Computed values

Ga₃BNAs₃ (#8); mBEEF; calculated band gap 0.0 eV
Rh₄Zn₃Sb (#139), (100) face, slab thickness = 6.5 Å; HSE06 hybrid DFT; calculated band gap 0.0 eV
hcp Co (P63/mmc), (0001) surface, 13.9 Å film; HSE06 hybrid DFT; calculated band gap 0.0 eV [observed: bulk Co (P63/mmc): band gap 0 eV (a metal, no gap)]
AgBi2O3F (P21/m); HSEsol+SOC; calculated band gap 2.6 eV
B4P3As (P3m1); DFT-LDA; calculated band gap 0.8 eV
MgB4 (Pnma); WC; calculated band gap 0.3 eV
Nb4Mo (I4/m), (110) surface, 10.3 Å film; HSE12; calculated band gap 0.0 eV
Ti₄InSbN₂ (#187); r2SCAN meta-GGA; calculated band gap 0.0 eV
FeBi₂ (#140); WC; calculated band gap 0.0 eV
Mg8La, (110) film, about 14 Å thick ({100} on the underlying cubic axes); HSE03+SOC; calculated band gap 0.0 eV
Sc2Bi2Sb2Te9 (Cm), sheet, 1 layer; HSE06+D3(BJ); calculated band gap 1.4 eV
RhTaO₄ (#13), (001) face, slab thickness = 5.1 Å; HSE12s; calculated band gap 2.3 eV
Ca2BiSbO7 (Imma); TPSSh; calculated band gap 1.9 eV
Sc₈TeSe₇ (#12); r2SCAN meta-GGA; calculated band gap 0.0 eV
Sc6BiSe3 (P21/m), (100) surface, 10.0 Å film; r2SCAN meta-GGA; calculated band gap 0.0 eV
Ag3CuIn (Pnma), (100) surface, 13.9 Å film; HSE06 hybrid DFT; calculated band gap 0.0 eV
Mn₃N₂, slab cut parallel to the (101) plane, approx. thickness 11 Å, Fe instead of the outermost Mn; HSE06 hybrid DFT; calculated band gap 0.0 eV
YSeF (P63/mmc), (11-20) surface, 9.9 Å film; r2SCAN meta-GGA; calculated band gap 2.7 eV
Bi3InSb2Te9 (Cm); HSEsol+SOC; calculated band gap 0.2 eV
Y₂NBi (#129), (100) face, slab thickness = 4.5 Å; HSE06 hybrid DFT; calculated band gap 1.2 eV
Hf₂CoSn (#11), (100) face, slab thickness = 5.4 Å; PBEsol+DMFT; calculated band gap 0.0 eV
Ba2Au (I4/mcm), (100) surface, 7.8 Å film; HSEsol; calculated band gap 0.0 eV
Mg₂MnGaN₄ (#31), (010) face, slab thickness = 11.4 Å; HSE06 hybrid DFT; calculated band gap 1.6 eV
AuAg₂SiSe₄ (#121), (100) face, slab thickness = 8.7 Å; HSE06 hybrid DFT; calculated band gap 0.0 eV